Calculated properties

r²SCAN+D3(BJ) run on C10H8Br2Fe (space group P2_1) finished: minimum distance from Br to its nearest neighbors = 1.883 Å, maximum distance from Br to its first-shell neighbors = 1.886 Å
HSE06+D3 run on C7H4BrNS (space group P2_1) finished: minimum distance from Br to its nearest neighbors = 1.890 Å, maximum distance from Br to its first-shell neighbors = 1.890 Å
r²SCAN+rVV10 run on TlNbOBr4 (space group C2) finished: minimum distance from Br to its nearest neighbors = 2.551 Å, maximum distance from Br to its first-shell neighbors = 2.564 Å